Calculated properties

Formula & Space group & System & Method & Remark & Energy of formation [eV] \\
\hline
MgZnO$_{2}$ & R-3m & neutral zinc on the magnesium site, vs. pure elements, 28 atoms/cell & PBE+D3(BJ) & - & 2.82 \\
NbMoS$_{2}$Se$_{2}$ & P-6m2 & neutral sulfur on the selenium site, vs. pure elements, 24 atoms/cell & PBE+D3(BJ) & - & -0.45 \\
willemite-II silicon nitride & I-43d & neutral nitrogen self-interstitial, nitrogen-rich, 28 atoms/cell & r2SCAN & doubtful: it includes the strain energy of another functional's geometry & 4.62 \\
hcp ruthenium & - & neutral boron interstitial, vs. pure elements, 36 atoms/cell & SevenNet-l3i5 (machine-learned potential) & - & 0.80 \\
wurtzite aluminum nitride & P6$_{3}$mc & neutral lithium interstitial, aluminum-rich, 36 atoms/cell & optB88-vdW & doubtful: it includes the strain energy of another functional's geometry & 4.33 \\
ThCr2Si2-type LaPd$_{2}$As$_{2}$ & - & neutral palladium on the lanthanum site, vs. pure elements, 25 atoms/cell & PBEsol & doubtful: it includes the strain energy of another functional's geometry & 4.31 \\
CsOs$_{2}$O$_{6}$ & I4$_{1}$/amd & neutral cesium vacancy, vs. pure elements, 36 atoms/cell & PBE & doubtful: it includes the strain energy of another functional's geometry & 3.30 \\
Mg3In2SiO8 & P1 & neutral O vacancy (site 6 of 8), 28-atom cell, from the pure elements & r2SCAN & - & 5.19 \\